First-principles data

A Ti dopant on an In site (Ti_In) in tetragonal Al2InBN4 (P-42m) (1 in 8) was studied in r2SCAN+D3(BJ)-ATM (remark: doubtful: it includes the strain energy of another functional's geometry), where its substitution energy equals -2.91 eV.
Within HSE, a (0 0 1)-oriented monoclinic barium tellurate surface (P21/c) (20.3 Å film) is found to have an electron affinity of 2.09 eV.